Computed values

r²SCAN+rVV10 gives thortveitite-type Co₂As₂O₇(1 1 0) (9.9 Å thin film) (remark: doubtful: the cells may differ in a second way, such as a distortion that only some of them made, so their differences needn't come from the stated change) an IP of 6.39 eV.
DFT-PBEsol gives Ir₂FeW(1 0 0) (I4/mmm) (5.7 Å thin film) a DOS within ~0.2 eV of EF of 1.162 states/eV per atom, a spin polarization near the Fermi level of -5.79 % and a maximum spin magnetic moment on a single atom of 2.776 Bohr magnetons.
DFT-PBEsol predicts that the Mo_Al defect in MoSi2-type AlAu₂ (site fraction 1/9) has a DOS within ~0.4 eV of EF of 0.267 states/eV per atom, a spin polarization near the Fermi level of 0.37 % and a maximum spin magnetic moment on a single atom of 0.754 Bohr magnetons.
DFT-r2SCAN predicts that AlNiCo₂ (P4/mmm) has a DOS within ~0.4 eV of EF of 0.702 states/eV per atom, a spin polarization near the Fermi level of -60.82 % and a maximum spin magnetic moment on a single atom of 1.681 Bohr magnetons.
DFT-HSE06 predicts that the (110) surface of MgLa2Zn (Fm-3m) (10.7 Å film) (remark: doubtful: it includes the strain energy of another functional's geometry) has a γ_surf of 0.80 J m⁻².
N12 predicts that BiMnS₂Cl (Pnma) (remark: not the ground state) has a maximum spin magnetic moment on a single atom of 4.317 Bohr magnetons.
SG4 gives In₄Cu(0 0 1) (P4/nbm) (5.8 Å thin film) an electron work function of 3.94 eV.
DFT-HSE06 gives the Cd_Zn defect (site 2 of 2) in Zn₃Cu₁₃ (P6̄m2) (site fraction 1/9) a DOS within ~0.4 eV of EF of 0.220 states/eV per atom.
DFT-r2SCAN gives the Si_Zr× defect in Ru₂ZrSi₂ (I4/mmm) (25-atom host supercell, chemical potentials taken from the elemental phases) an E_f of 3.96 eV.
DFT-r2SCAN gives Pd3Sb2 (Ibam) a formation energy per atom of -0.43 eV/atom.
DFT-r2SCAN gives the Pb_S× defect (site 1 of 3) in CdPb₄S₅ (Immm) (simulation box of 30 atoms) a mean outward displacement of first-shell atoms from the defect site of 0.106 angstrom and a maximum host-atom displacement of 0.141 angstrom.
SCAN gives the P_B defect in Pt₃B (P6₃22) (site fraction 1/6) a DOS within ~0.4 eV of EF of 0.451 states/eV per atom.
r²SCAN+D3(BJ) gives the Va_N× defect (site 2 of 3) in NbTi₅C₃N₃ (P3m1) (48-atom host supercell, chemical potentials taken from the elemental phases) (remark: doubtful) an E_f of 2.29 eV.
DFT (LDA) gives kesterite-type SnZnCu₂S₄ a calculated energy of the lowest unoccupied state relative to the highest occupied state of 0.122 eV.
DFT-HSE06 predicts that Zn₃CdS₂Te₂ (P3m1) has a calculated direct band gap of 1.273 eV.
DFT-PBEsol predicts that Al₂Ag₂SSe₃(1 0 0) (C2) (16.3 Å thin film) has an electron affinity of 4.75 eV.
DFT-PBEsol predicts that AgPt3AlGa (Pmc21) has a volume per atom of 14.9 Å3/atom.
vdW-DF2 predicts that the As_N defect in ordered Sc₁.₅Al₀.₅N (P6₃/mmc) (site fraction 1/16) (remark: doubtful: it includes the strain energy of another functional's geometry) has a substitution energy E_sub of 4.30 eV.
MACE-MPA-0 (machine-learned potential) gives WPt12 (Im-3) a GH of 59.06 GPa, a Hill Young's modulus EH of 161.8 GPa, a stiffness matrix element C11 of 286.6 GPa, a stiffness matrix element C12 of 167.6 GPa, a stiffness matrix element C44 of 58.75 GPa and a Voigt-Reuss-Hill Poisson ratio ν_VRH of 0.370.
DFT (LDA) gives the Sn_Ta defect in monoclinic TaLaO₄ (site fraction 1/4) (remark: doubtful: it includes the strain energy of another functional's geometry) a substitution energy E_sub of 6.70 eV.
DFT-PBEsol predicts that Ga₂AlIn₂Sc₂N₇ (Cm) has a volume per atom of 10.8 Å3/atom.
DFT-r2SCAN gives the Ni_Pd defect in Pd₂Ti (I4/mmm) (site fraction 1/18) a substitution energy E_sub of 0.53 eV.
DFT-PBEsol predicts that ZnAuNi₂(1 0 0) (I4̄m2) (3.7 Å thin film) has a calculated band-gap energy of 0.00 eV.
DFT-r2SCAN gives Al substituting for Co (next to 4 Si) in Y2Co4Si3P (P4mm) (1 in 16) a DOS within ~0.4 eV of EF of 0.495 states/eV per atom, a spin polarization near the Fermi level of 14.60 %, a M_tot per cell of 8.039 Bohr magnetons and a maximum spin magnetic moment on a single atom of 0.772 Bohr magnetons.
DFT-PBEsol gives Au₂Pd₆Pt(1 0 0) (C2/m) (8.3 Å thin film) a γ_surf of 1.82 J m⁻².
DFT-r2SCAN gives the Ga_Cu defect in Cu (Fm3̄m) (site fraction 1/27) an a-axis lattice constant of 3.587 angstrom, an average distance from the dopant site to its 12 nearest neighbors of 2.551 angstrom and a ΔV/V (per-atom volumes) of 0.814 %.
DFT-r2SCAN predicts that a neutral S-on-Te antisite in Cd4S2SeTe (Amm2) (32-atom cell) has a mean outward displacement of first-shell atoms from the defect site of -0.212 angstrom and a maximum host-atom displacement of 0.215 angstrom.
HSE06+D3(BJ) predicts that the N_S defect (site 1 of 3) in SnHfS₃Se (P1̄) (site fraction 1/12) (remark: doubtful: it includes the strain energy of another functional's geometry) has a substitution energy E_sub of 3.33 eV.
DFT-PBEsol predicts that the Va_Ni× defect in AlNi₃ (P6₃/mmc) (24-atom host supercell, Ni-rich regime) has an E_f of 1.64 eV.
SCAN+rVV10 predicts that the Va_Cr× defect in Al₆CrTi (P4/mmm) (32-atom host supercell, chemical potentials taken from the elemental phases) (remark: doubtful: it includes the strain energy of another functional's geometry) has an E_f of 1.48 eV.
rev-vdW-DF2 predicts that AlSiS₃ (P3̄1m) has an effective mass of electrons of 0.25 mₑ.
PET-OMat-S (machine-learned potential) predicts that the In_Al defect in AlNi₄Ge (Pmc2₁) (site fraction 1/4) has a substitution energy E_sub of 1.65 eV.